Compound; Case; Method; Remark; E_a from the adsorbed reactant [eV]; E_a,rev (from separately adsorbed products) [eV]
conversion of surface-bound HCOOH to surface-bound COOH and one H adatom on Ir(111) with acac preadsorbed at an areal density of 1.9 nm⁻²; 1.61 nm² cell, acac: acetylacetonate; r2SCAN+rVV10//rev-vdW-DF2; the same calculation in rev-vdW-DF2 missed its lab check on clean surfaces' barriers; 0.43; 1.44